First-principles data

Si substituting for Mo at the Σ5 (310)[001] symmetric tilt grain boundary in bcc Mo, Si boundary coverage Γ = 1/(0.31 nm²), extension normal to the boundary at 0 K with the in-plane lattice clamped, bicrystal with 52 sites, least width 5.2 Å and 13 Å between adjacent boundaries
functional: r2SCAN
remark: not checked against measurements; too small to tell from the scatter between runs
change in the ideal tensile strength from the clean boundary's: -4.4 %